Calculated properties

AlNi2W [Fm-3m, No. 225]
functional: PBE
formation energy from the elements: -0.15 eV per atom

WMo2N3 [C2/m]
functional: PET-MAD-S 1.6 (machine-learned potential)
formation energy from the elements: -0.45 eV per atom

rocksalt aluminium antimonide [Fm-3m, No. 225]
functional: WC
formation energy from the elements: 0.01 eV per atom
experimental value: AlSb (F-43m): formation enthalpy = -50.2 kJ/mol

Ti2BaSrO6 [Amm2, No. 38]
functional: revPBE
formation energy from the elements: -3.12 eV per atom

Nb2S3Te [P-3m1, No. 164]
functional: rev-vdW-DF2
remark: doubtful: it includes the strain energy of another functional's geometry
formation energy from the elements: -0.99 eV per atom

Sc4In3N7 [R3m]
functional: PBE
formation energy from the elements: -0.94 eV per atom

scheelite-type NaO4I
functional: MS2
remark: doubtful: it includes the strain energy of another functional's geometry
formation energy from the elements: -0.55 eV per atom
experimental value: formation enthalpy = -429.3 kJ/mol (298.15 K)

niobium monophosphide [P-6m2, No. 187]
functional: PET-OMat-S (machine-learned potential)
formation energy from the elements: -0.99 eV per atom

ReMo3S6Se2 [P-6m2, No. 187]
functional: PBE+D3(BJ)
formation energy from the elements: -0.77 eV per atom

Fe3Pt2Ni3 [P-4m2]
functional: PET-OMat-S (machine-learned potential)
formation energy from the elements: -0.15 eV per atom

IrCoTa [Imma, No. 74]
functional: PBEsol
formation energy from the elements: -0.33 eV per atom

AlTi4N5 [R-3m, No. 166]
functional: MACE-MPA-0 (machine-learned potential)
formation energy from the elements: -1.63 eV per atom

MoMn2 [P6_3/mmc, No. 194]
functional: PET-OMat-S (machine-learned potential)
formation energy from the elements: -0.12 eV per atom

NiCo5Ta2Ti2 [P4mm, No. 99]
functional: PBEsol
formation energy from the elements: -0.22 eV per atom

ZrSi3C3Sn [P3m1, No. 156]
functional: PBEsol
formation energy from the elements: 0.29 eV per atom

HfSi3O8 [C2/m, No. 12]
functional: PBE
remark: doubtful: it includes the strain energy of another functional's geometry
formation energy from the elements: -2.75 eV per atom

hexagonal GaTe [P63/mmc]
functional: revPBE+D3(BJ)
formation energy from the elements: -0.32 eV per atom
experimental value: GaTe (C2/m): formation enthalpy = -78.8 kJ/mol (298 K, calorimetry)

HfZrCl8 [P2]
functional: PBE
remark: doubtful: it includes the strain energy of another functional's geometry
formation energy from the elements: -1.91 eV per atom

Ta2MgSrN4 [I-4m2, No. 119]
functional: PET-OMat-S (machine-learned potential)
formation energy from the elements: -0.77 eV per atom

Sc2Ge2S5 [P-3m1, No. 164]
functional: MACE-MPA-0 (machine-learned potential)
remark: doubtful: it includes the strain energy of another functional's geometry
formation energy from the elements: -1.10 eV per atom

rutile tin(IV) oxide [P4_2/mnm, No. 136]
functional: TPSS
remark: doubtful: it includes the strain energy of another functional's geometry
formation energy from the elements: -1.72 eV per atom
experimental value: formation enthalpy = -138.8 kcal/mol (rutile)

Mg2SbCl [R3m, No. 160]
functional: MACE-MPA-0 (machine-learned potential)
formation energy from the elements: -0.69 eV per atom

BiSbSe2 [P3m1]
functional: PBE+D3
remark: doubtful: it includes the strain energy of another functional's geometry
formation energy from the elements: -0.27 eV per atom

Ge2Al2Se5 [P-3m1, No. 164]
functional: RPBE
remark: doubtful: it includes the strain energy of another functional's geometry
formation energy from the elements: -0.43 eV per atom

Zr6CAs5 [C2/m, No. 12]
functional: SevenNet-l3i5 (machine-learned potential)
formation energy from the elements: -1.07 eV per atom

Cd3HgTe4 [R3m]
functional: SevenNet-0 (machine-learned potential)
formation energy from the elements: -0.41 eV per atom

Cu3Al3InSc2O12 [Cm, No. 8]
functional: PBEsol
formation energy from the elements: -2.25 eV per atom

Ge2SnC3 [P3m1, No. 156]
functional: r2SCAN
formation energy from the elements: 0.64 eV per atom

Ta2LiNaS6 [R3, No. 146]
functional: PBE
formation energy from the elements: -0.94 eV per atom

Zn2Cd4SSe5 [P3m1, No. 156]
functional: r2SCAN
formation energy from the elements: -0.77 eV per atom

HgSrPBr [Pmm2, No. 25]
functional: r2SCAN+D3(BJ)
remark: doubtful: it includes the strain energy of another functional's geometry
formation energy from the elements: -1.08 eV per atom

GaIn3Ag3Sb [Pm, No. 6]
functional: revPBE
remark: doubtful: it includes the strain energy of another functional's geometry
formation energy from the elements: 0.05 eV per atom